- CuNb3O8 (space group P21/c, monoclinic), Nb vacancy defect, site 4e at 0.25 0.75 0.42: r2SCAN with HSE06 band edges (remark: further charges may be stable) transition level above valence band (-3/-4) 0.32 eV, transition level below conduction band (-3/-4) 1.46 eV, transition level above valence band (-4/-5) 1.09 eV, transition level below conduction band (-4/-5) 0.68 eV
- GaVO4 (space group C2/m, monoclinic), H at an interstitial site: HSE06 transition level above valence band (+1/0) 2.40 eV, transition level below conduction band (+1/0) 1.31 eV